1. ScGaAlN3 [P3m1]: WC electron effective mass m* 0.46 m0
2. Pb2MgBr6 [P-3m1]: WC electron effective mass m* 0.50 m0
3. AgBeN [P21/c]: vdW-DF2 electron effective mass m* 0.43 m0
4. Mg2Cl3Br [P3m1]: PBE+D3(BJ) electron effective mass m* 0.36 m0
5. ScPb2TaO6 [Pmm2]: DFT (LDA) electron effective mass m* 0.32 m0
6. ilmenite-type LN, +1.2% biaxial strain parallel to (10-10): DFT-PBEsol (remark: doubtful) electron effective mass m* 1.89 m0
7. YAl3O6 [C2/m]: DFT-PBEsol electron effective mass m* 0.38 m0
8. boron subphosphide (B6P) [R-3m]: DFT-PBE electron effective mass m* 0.38 m0
9. tetragonal cuprous sulfide: DFT-r2SCAN electron effective mass m* 0.28 m0
10. CeOTe [F-43m]: PBE+D3(BJ) (remark: doubtful) electron effective mass m* 3.73 m0
11. WMoS3Se, atomically thin sheet, uniaxial strain ε_yy = +1.6%, y in-plane and ⊥ shortest lattice vector: DFT (LDA) electron effective mass m* 0.38 m0
12. AgCoAsCl [R3m]: DFT-r2SCAN electron effective mass m* 0.50 m0